Computed values

Within r²SCAN-D4//ωB97X-D3(BJ), the gas-phase dissociative electron attachment e⁻ + AlCl2(hmds) → AlCl2 + hmds⁻ (hmds: bis(trimethylsilyl)amido) (remark: not checked against measurements) is found to have an Eth (thermochemical, 0 K) of 2.12 eV. A Rh_Hf center in HfZrO4 [Pc] (spin-polarized, total moment 1 μB at charge state -2 and 0 μB at charge state -3, not the lowest-energy structure but a metastable one at charge state -2) was studied in DD-r²SCAN (remark: such barriers missed their lab check, and real ones can be far lower), where its electron capture barrier Eb (classical, CCD, initial charge state q = -2) equals 0.23 eV and its Marcus barrier for conduction-band electron capture by the -2 charge state equals 0.21 eV. Within rev-vdW-DF2, Ru(cod)(CO)3 adsorbed on Ru(0001) precovered with 10.1 H per nm² (1.59 nm² cell, cod: 1,5-cyclooctadiene) (remark: a bond is so stretched that an adsorbate may be little more than its pieces; a ligand is bound by another atom than usual; the search may have missed a lower arrangement of the layer) is found to have an adsorbate net charge from Bader charge analysis of -1.07 e, a Δφ on adsorption of -0.84 eV and an upper end of the adsorbate's harmonic vibrational spectrum of 3072 cm^-1. Mn on Ge's site in diamond-cubic Ge [Fd-3m] (neutral, 3 unpaired electrons) was studied in PBEsol (partly with r²SCAN force constants) + T-matrix (remark: not checked against measurements; leaves out scattering by the defect's spin or reorientation; from a small supercell, whose images affect the defect strongly; the host's gap nearly or wholly closes in this functional), where its frequency of the lowest phonon-scattering resonance, sharp or broad, determined from scattering phase shifts equals 1.4 THz. The recoil ejection of Hf from the surface of hydroxylated monoclinic HfO2(-111), with 2.3 terminal OH, 2.3 bridging OH and 2.3 H2O per nm² (kick along the outward normal to the Hf atom, which has 6 Hf-O bonds to the surface and lies 2.31 Å below the highest atom, 1.31 nm² cell at 0 K) was studied in HSE06 on r²SCAN geometries (remark: not checked against measurements), where its energy required to fully detach neutral Hf without re-optimisation of any atomic positions equals 24.78 eV. Within r2SCAN meta-GGA, a Zn atom (neighbours O at 1.86, 1.94 and 1.98 Å; nearest metal Zn at 2.62 Å; 2.21 Å from the defect) at an O vacancy with one H 2.7 Å away (charge 0; as H on metal; the missing O was bonded to 1 In and 2 Zn; the metals nearest to the vacant site are In at 1.7 Å, Zn at 2.2 Å, Zn at 2.5 Å, Zn at 2.6 Å and Zn at 3.1 Å) in amorphous oxide of In and Zn in the atomic ratio 1:5 (remark: a learned potential made the glass; this form is never the stable one in HSE06) is found to have a s-orbital spin population in the atom's PAW sphere of 0.002 electrons, a spin-up minus spin-down p occupancy of the atom's PAW sphere of 0.020 electrons and a d spin density integrated over the atom's PAW sphere of 0.018 electrons. Within HSE06 on r²SCAN geometries, an O atom (bonded to 4 In; 3.19 Å from the defect) at an O vacancy holding one H (charge +1; as H on metal; the missing O was bonded to 3 In; nearest metals In at 2.2 Å, In at 2.5 Å, In at 2.6 Å, In at 2.8 Å and Ga at 3.0 Å) in amorphous In-Ga oxide (In:Ga = 3:1) (remark: such values missed their lab check; a learned potential made the glass) is found to have a ¹⁷O C_Q of 3.07 MHz. Within r²SCAN+rVV10, the reaction Ga(CH3)3(g) + NH2* → NH(Ga(CH3)2)* + CH4(g) (exchange with a surface group; the two bonds swap partners) at a surface Ga atom on otherwise clean GaN(10-10) (a neighbouring N bears H, 1.32 nm² cell) (remark: not checked against measurements; a higher saddle may lie on the way; the saddle covers only a later part of the step; the saddle covers only part of the step) is found to have a reverse activation barrier measured from the adsorbed final state of 0.33 eV. Within r²SCAN+rVV10, the band of the O-H stretch of weakly hydrogen-bonded OH bonded to Hf and Si (one mode per cell) at the reacting site after the step Al-O-H* + HfCl4 → Al-O-HfCl3* + HCl (earlier: AlMe3 monomer binds at O-H and loses Me as CH4, then H2O replaces the grafted group's Me with OH, releasing CH4 (twice)) on α-cristobalite SiO2(101) with 4.9 single silanols per nm² (1.6 nm² cell) (remark: the product may have lower forms) is found to have an average bond length for the stretching mode of 0.980 Å, a k∥ (Cartesian, interatomic, along the bond) of 41.6 eV/Å² and a H···O hydrogen-bond length of 2.36 Å. Within DFT (PBEsol), diffusion of the pair of substitutional Al and a vacancy on Ti sites along the Σ5 (210)[001] symmetric tilt grain boundary in rock-salt TiN (remark: not checked against measurements) is found to have a migration energy along [001] of 3.61 eV, a migration energy along [1-20] of 3.66 eV, a migration barrier along the easiest direction, referenced to bulk of -0.33 eV and a migration barrier in the easiest direction minus the bulk's, plus the segregation energy of -0.91 eV. Within r²SCAN+rVV10, the reaction HBr(g) → HBr(surface, split or whole) on HBr-covered Cu2O(111) (0.8 HBr/nm², initially bare) (A = 1.24 nm² per surface cell) (remark: not checked against measurements; a rebuilt layer, which a real surface needn't reach; its electronic state is in doubt) is found to have an average reaction energy from zero to this coverage of -2.51 eV. gaseous SnF(NH2)3 (name: triamidofluorotin) was studied in binary-encounter-Bethe (BEB) theory on G0W0 levels//ωB97X-D3(BJ) (remark: this method missed its lab check), where its total electron-impact ionization cross section at the peak equals 12.8 Å².